Calculated properties

Formula; Method; Remark; Result
Cr(110) on a ZnTiO3(0001) (ilmenite type) substrate; r²SCAN+rVV10; this method failed a lab check: a work of adhesion's change between two substrates; "ideal work of separation (W_sep) 1.47 J m-2; Wad (capped at 2γ_metal) 1.47 J m-2; wetting angle 122 degrees"
AlxGa1−xAs (x = 0.625)/AlxGa1−xAs (x = 0.25) interface, pseudomorphic on GaAs(001); HSE06 + SOC; -; "conduction band offset of the second layer with respect to the first layer -0.115 eV; valence band offset of the first layer with respect to the second layer -0.217 eV; calculated bandgap of the first layer 1.95 eV; calculated bandgap of the second layer 1.62 eV"
P4mm BaTiO3(100) on R-3m NaTmS2(10-14); r²SCAN+rVV10 with HSE06 band edges; 4f levels left out; "valence band offset of the film with respect to the substrate -1.80 eV; conduction band offset of the film with respect to the substrate -1.68 eV"
Fm-3m Mg2Si(111) on Fd-3m Si(110), fit 2; r²SCAN+rVV10; -; "separation work 1.08 J m-2; d_min (film–substrate) 2.55 Å; interface dipole barrier -2.09 eV"
vertical Sb2Te2Se/CdI2 heterostructure of monolayers; r²SCAN+rVV10; -; "interlayer binding energy per unit area 11.5 meV/Å^2; vdW gap width 3.78 Å; interfacial dipole step ΔV 0.0505 eV"
P6/mmm NbAu2(10-10) on Fm-3m ZrO2(111); r²SCAN+rVV10 with HSE06 band edges; this method failed a lab check: a barrier's change between two metals on one substrate; "electron injection barrier 0.685 eV; hole injection barrier 4.31 eV"
Pnma MoO3(100)/C2/c VS4(11-1); r²SCAN+rVV10; -; "separation work 0.218 J m-2; d_min (film–substrate) 2.85 Å; interface dipole barrier 1.46 eV"
monolayer WSi2N4 on a Ta2Se electrode; r²SCAN+rVV10 with HSE06 band edges; this method failed a lab check: a barrier's change between two contacts, against spectra; "electron injection barrier 0.887 eV; hole injection barrier 1.81 eV"
I4_1/amd Sn(110)/Fm-3m Ag(100), lattice match 3; r²SCAN+rVV10; -; "separation work 1.58 J m-2; d_min (film–substrate) 2.68 Å; contact potential difference Φ(film) − Φ(substrate) 0.251 eV"
I4/mcm TiSb2(110) on I41/amd Sn(100); r²SCAN+rVV10; -; "separation work 1.52 J m-2; d_min (film–substrate) 2.88 Å; contact potential difference Φ(film) − Φ(substrate) 0.571 eV"
Fm-3m Pt(100)/P6_3/mmc NiSb(10-10), lattice match 4; r²SCAN+rVV10; -; "separation work 2.95 J m-2; d_min (film–substrate) 2.44 Å; contact potential difference Φ(film) − Φ(substrate) 1.03 eV"
F-43m AlAs(110)/Fm-3m Ba2MgWO6(100), lattice match 3; r²SCAN+rVV10; -; "separation work 1.06 J m-2; d_min (film–substrate) 1.79 Å; interface dipole barrier 1.51 eV"
BiClTe on TeO2; r²SCAN+rVV10 with HSE06 band edges; -; conduction band offset of the top layer with respect to the bottom layer -1.46 eV
film of Cmc2_1 Ca3Ti2O7(100) on I4/mmm CaO2(001); r²SCAN+rVV10 with HSE06 band edges; -; "valence band offset of the film with respect to the substrate 0.863 eV; conduction band offset of the film with respect to the substrate -0.215 eV"
a-Ga0.9Hf0.1O1.13N0.28 on top of GaN; dielectric-dependent PBE0; a learned potential made the glass; calculated band gap of the dielectric 3.93 eV
vertical ZrNCl/SnSe2 heterostructure of monolayers; r²SCAN+rVV10 with HSE06 band edges; this method failed a lab check: barrier for holes; valence band offset of the bottom layer with respect to the top layer 0.899 eV